Calculated properties

formula; space group; method; result
RhAsS; P2_13; r²SCAN; "mean on site force constant (Rh) 278 N/m; mean on site force constant (As) 238 N/m; mean on site force constant (S) 205 N/m"
La6MnGe2S14; P3; r²SCAN; "mean on site force constant (La) 114 N/m; mean on site force constant (Mn) 66 N/m; mean on site force constant (Ge) 267 N/m; mean on site force constant (S) 111 N/m"
zirconium disilicide; Pnma; r²SCAN; "mean on site force constant (Zr) 204 N/m; mean on site force constant (Si) 147 N/m"
Li2RhIn; F-43m; r²SCAN; "mean on site force constant (Li) 46 N/m; mean on site force constant (Rh) 103 N/m; mean on site force constant (In) 120 N/m"
Bi3CoO7; Ama2; r2SCAN+U; "mean on site force constant (Bi) 242 N/m; mean on site force constant (Co) 360 N/m; mean on site force constant (O) 159 N/m"
zirconium monogermanide; Pnma; r²SCAN; "mean on site force constant (Zr) 173 N/m; mean on site force constant (Ge) 156 N/m"
K6CoS4; P6_3mc; r2SCAN+rVV10; "mean on site force constant (K) 37 N/m; mean on site force constant (Co) 110 N/m; mean on site force constant (S) 73 N/m"
Cu7Ag; Fm-3m; r²SCAN; "mean on site force constant (Cu) 102 N/m; mean on site force constant (Ag) 181 N/m"
hauerite (manganese disulfide); -; r²SCAN; "mean on site force constant (Mn) 75 N/m; mean on site force constant (S) 141 N/m"
tetragonal tantalum; P4_2/mnm; r²SCAN; mean on site force constant (Ta) 196 N/m
Mn2CrVSe6; R3; r²SCAN; "mean on site force constant (Mn) 106 N/m; mean on site force constant (Cr) 133 N/m; mean on site force constant (V) 106 N/m; mean on site force constant (Se) 102 N/m"
CoMoTeO6; P2_12_12; r2SCAN+U+rVV10; "mean on site force constant (Co) 139 N/m; mean on site force constant (Mo) 889 N/m; mean on site force constant (Te) 398 N/m; mean on site force constant (O) 239 N/m"
Ag6TaNbS8; P-4m2; r2SCAN+rVV10; "mean on site force constant (Ag) 67 N/m; mean on site force constant (Ta) 387 N/m; mean on site force constant (Nb) 359 N/m; mean on site force constant (S) 149 N/m"
benitoite-type barium zirconium silicate; -; r²SCAN; "mean on site force constant (Ba) 73 N/m; mean on site force constant (Zr) 392 N/m; mean on site force constant (Si) 748 N/m; mean on site force constant (O) 326 N/m"
Pb3O(OH)2I2; C2/m; r²SCAN; "mean on site force constant (Pb) 102 N/m; mean on site force constant (O) 260 N/m; mean on site force constant (H) 279 N/m; mean on site force constant (I) 29 N/m"
YPS; Pnma; r²SCAN; "mean on site force constant (Y) 134 N/m; mean on site force constant (P) 152 N/m; mean on site force constant (S) 125 N/m"
MnFe3O5; Cmcm; r2SCAN+U; "mean on site force constant (Mn) 119 N/m; mean on site force constant (Fe) 207 N/m; mean on site force constant (O) 167 N/m"
sodium tellurite; P2_1/c; r²SCAN; "mean on site force constant (Na) 50 N/m; mean on site force constant (Te) 519 N/m; mean on site force constant (O) 182 N/m"
BaGdFe2O5; Pmma; r2SCAN+U; "mean on site force constant (Ba) 91 N/m; mean on site force constant (Gd) 167 N/m; mean on site force constant (Fe) 243 N/m; mean on site force constant (O) 153 N/m"
Ag3BiTe3; R-3; r2SCAN+rVV10; "mean on site force constant (Ag) 43 N/m; mean on site force constant (Bi) 63 N/m; mean on site force constant (Te) 77 N/m"
zinc azide; P2_1/c; r2SCAN+rVV10; "mean on site force constant (Zn) 164 N/m; mean on site force constant (N) 723 N/m"
Ag2TeO5; Cc; r²SCAN; "mean on site force constant (Ag) 196 N/m; mean on site force constant (Te) 616 N/m; mean on site force constant (O) 207 N/m"
LaTi(PO4)2; C2; r2SCAN+U; "mean on site force constant (La) 162 N/m; mean on site force constant (Ti) 304 N/m; mean on site force constant (P) 1008 N/m; mean on site force constant (O) 339 N/m"
SnGeSi2; I-42d; r²SCAN; "mean on site force constant (Sn) 172 N/m; mean on site force constant (Ge) 188 N/m; mean on site force constant (Si) 184 N/m"
CaTe3O8; C2/c; r²SCAN; "mean on site force constant (Ca) 114 N/m; mean on site force constant (Te) 479 N/m; mean on site force constant (O) 212 N/m"
MgMnVF6; P4_2nm; r2SCAN+U; "mean on site force constant (Mg) 187 N/m; mean on site force constant (Mn) 169 N/m; mean on site force constant (V) 253 N/m; mean on site force constant (F) 114 N/m"
Ba3CaSn2; Ibam; r²SCAN; "mean on site force constant (Ba) 42 N/m; mean on site force constant (Ca) 54 N/m; mean on site force constant (Sn) 55 N/m"
Mn2TiS4; C2/m; r²SCAN; "mean on site force constant (Mn) 85 N/m; mean on site force constant (Ti) 116 N/m; mean on site force constant (S) 114 N/m"
FrYbCl3; Pm-3m; r2SCAN+rVV10; "mean on site force constant (Fr) 21 N/m; mean on site force constant (Yb) 107 N/m; mean on site force constant (Cl) 53 N/m"
BaS3; Aea2; r2SCAN+rVV10; "mean on site force constant (Ba) 75 N/m; mean on site force constant (S) 132 N/m"
Y2O2(O2); C2/m; r²SCAN; "mean on site force constant (Y) 246 N/m; mean on site force constant (O) 193 N/m"
RbK2Mn2F7; I4/mmm; r2SCAN+U; "mean on site force constant (Rb) 44 N/m; mean on site force constant (K) 37 N/m; mean on site force constant (Mn) 180 N/m; mean on site force constant (F) 71 N/m"